Calculated properties

tetragonal Ni$_{2}$FeMgC (#123) (-1.5% [100] uniaxial strain) was studied in PBEsol, where its volume equals 11 Å³/atom.
tetragonal NiFe$_{5}$ (#123) was studied in PBEsol (remark: not the ground state), where its density of states within about 0.2 eV of the Fermi level equals 0.937 states/eV per atom, its spin polarisation near the Fermi level equals 13.44 % and its largest spin moment on one atom equals 2.359 μB.
Within r²SCAN+D3(BJ)-ATM, monoclinic AgSc$_{2}$P$_{2}$O (#12) (in the unit cell of La$_{2}$AgP$_{2}$O) is found to have a calculated smallest direct gap of 0.639 eV.
Within HISS, tetragonal AuRb$_{2}$H$_{5}$ (#107) is found to have a calculated smallest direct gap of 2.859 eV.
Within r²SCAN+D3(BJ), trigonal Mo$_{2}$WS$_{5}$Te (#156) (+1% biaxial (0001) strain at constant perpendicular cell length) is found to have a mean distance to the nearest neighbour of 2.448 Å, a shortest distance from Mo to its first shell of neighbours of 2.401 Å and a longest distance from Mo to its first shell of neighbours of 2.696 Å.
tetragonal Ru$_{2}$LaBGe$_{2}$ (#123) was studied in PBEsol, where its shear modulus (Hill average) equals 97.85 GPa, its Young's modulus (Hill average) equals 244.8 GPa, its elastic constant C11 equals 358.3 GPa, its elastic constant C12 equals 111.1 GPa, its elastic constant C13 equals 71.53 GPa and its elastic constant C33 equals 270.7 GPa.
orthorhombic TiMgN$_{2}$ (#59) was studied in LDA (remark: doubtful), where its electron effective mass equals 0.32 m_e.
orthorhombic Ga$_{2}$In$_{2}$AsSb$_{3}$ (#25) was studied in vdW-DF2, where its formation energy equals -0.2 eV/atom.
Within LDA, Rh3Ir (Pm-3m) is found to have a volume of 13 Å³/atom.
KLa2NbO6 (C2/m) (+1.5% biaxial strain in the (010) plane) was studied in HSE06, where its calculated band gap equals 5.3 eV.
Within r2SCAN, orthorhombic ZnNiCoFeN (#47) is found to have a volume of 11 Å³/atom.
Within HSE12s, tetragonal PbCuTi$_{2}$ (#123) is found to have a density of states within about 0.2 eV of the Fermi level of 0.609 states/eV per atom, a mean Fermi velocity of 3.784 10⁵ m/s, a shear modulus (Hill average) of 55.85 GPa, a Young's modulus (Hill average) of 143.7 GPa, an elastic constant C11 of 154.1 GPa and an elastic constant C12 of 76.78 GPa.
Within HSE06, orthorhombic NiSi (#59) (+3% [010]/[100] shear strain) is found to have a calculated band gap of 0.0 eV. When unstrained NiSi (Pnma) is measured, the band gap is 0 eV (metallic, no gap).
Within PBEsol, trigonal Cd$_{2}$Au$_{2}$YMg (#164) is found to have a formation energy of -0.5 eV/atom.
rhombohedral Al$_{5}$AsSb$_{4}$ (#160) was studied in SG4, where its electron effective mass equals 0.11 m_e.
cubic CuAuSc$_{2}$ (#225) was studied in AM05, where its calculated band gap equals 0.0 eV.